[r²SCAN] ordered ZnSnSb₀.₅P₁.₅ (C2): theoretical Kane energy of the transition across the least direct gap = 3.26 eV
[r2SCAN+rVV10] InAlTe₃ (indium aluminum telluride) (Cc): theoretical Kane energy of the transition across the least direct gap = 2.50 eV